Computed values

Q: What does DFT (r2SCAN) give for Y4AlTe (space group Pnma)?
A: The magnetic polarization J is 0.024 T and the spin polarization ratio at the Fermi level is -27 %.

Task: estimate the DFT (r2SCAN) result for Sc2CrAuC (space group P4/mmm).
Answer: magnetic polarization J 0.35 T and spin polarization ratio at the Fermi level 30 %